DFT results

## Ag2SbTe in P-6m2
hybrid DFT (HSE06) results
remark: doubtful
average Fermi velocity: 8.830 10⁵ m/s

## TiNiIn in P6₃/mmc, No. 194
hybrid DFT (HSE06) results
computed E_gap: 0.00 eV